Ga₂PN in #26
functional: LDA
remark: doubtful: it includes the strain energy of another functional's geometry
mixing enthalpy with respect to P63mc GaN and P63mc GaP: 175.9 meV per atom